bixbyite In<sub>2</sub>O<sub>3</sub> (space group Ia-3, cubic), Mo at the In position paired with the F interstitial, charge +1, spin 1/2, on the In site with 6 O at a mean 2.19 Å, about C1 symmetry, nucleus: Mo with 6 O at 1.85 to 2.18 Å and 1 F at 2.07 Å, part of the defect and with the most spin by DD-PBE0 on HSE06 geometries (remark: not checked against measurements) => quadrupole coupling eQVzz/h of ⁹⁵Mo -4.86 MHz